Compound & Space group & Functional & Result \\
\hline
manganoblödite (Na2Mn(SO4)2·4H2O) & - & r2SCAN+U & minimum H–O interatomic distance 0.98 angstrom; minimum S–O interatomic distance 1.47 angstrom; minimum Mn–O interatomic distance 2.16 angstrom; minimum Na–O interatomic distance 2.36 angstrom \\
EuNaP3O9 & P-1, #2 & DFT-r2SCAN & minimum P–O interatomic distance 1.48 angstrom; minimum Na–O interatomic distance 2.26 angstrom; minimum Eu–O interatomic distance 2.46 angstrom \\
Ga2Ni5Ca & Immm, #71 & DFT-r2SCAN & minimum Ni–Ga interatomic distance 2.30 angstrom; minimum Ca–Ga interatomic distance 2.98 angstrom \\
Ga2RuSc & P2_1/m, #11 & DFT-r2SCAN & closest Ga–Ga contact distance 2.49 angstrom; minimum Ru–Ga interatomic distance 2.55 angstrom; minimum Sc–Ru interatomic distance 2.68 angstrom \\
Hg2Fr3Cl7 & I4/mmm, #139 & r2SCAN+rVV10 & minimum Hg–Cl interatomic distance 2.60 angstrom; minimum Fr–Cl interatomic distance 3.52 angstrom \\
BaCd2O3 & Pmmn & DFT-r2SCAN & minimum Cd–O interatomic distance 2.19 angstrom; minimum Ba–O interatomic distance 2.71 angstrom \\
Ba6AsS2Br3 & C2/m & r2SCAN+rVV10 & minimum Ba–S interatomic distance 3.15 angstrom; minimum Ba–As interatomic distance 3.18 angstrom; minimum Ba–Br interatomic distance 3.36 angstrom \\
C22H26F4I2N4O2 & P-1, #2 & r2SCAN+rVV10 & minimum C–I interatomic distance 2.19 angstrom \\